PbZn4Se3Te2 in R3m | PBEsol+D3 (remark: doubtful: it includes the strain energy of another functional's geometry) | ΔEf -0.32 eV/atom
CdY2ScC in P4/mmm | LDA (remark: doubtful: it includes the strain energy of another functional's geometry) | ΔEf -0.41 eV/atom
Ni3O8 in R-3 | r²SCAN (remark: not the ground state; doubtful: two programs disagree under PBEsol) | ΔEf -0.55 eV/atom
Rh6Cu3SnSi2 in Immm | optPBE-vdW | ΔEf -0.41 eV/atom
Pb2AsI in R-3m | PBEsol | ΔEf -0.35 eV/atom
SrMgAu2 in P4/mmm | LDA | ΔEf -0.64 eV/atom
Cu2HgSiS4 in I-42m | PBEsol | ΔEf -0.45 eV/atom
TiRu5 in P-62m | PET-OMAD-S (machine-learned potential) | ΔEf -0.13 eV/atom
SrMgCu2As2 in P-3m1 | PET-OMat-S (machine-learned potential) | ΔEf -0.58 eV/atom
CaTaNbO6 in Cm | MACE-MPA-0 (machine-learned potential) | ΔEf -3.07 eV/atom
GeSi6C in P3m1 | BEEF-vdW | ΔEf 0.26 eV/atom
ScPdCuGe2 in I-4m2 | HSE06 | ΔEf -0.62 eV/atom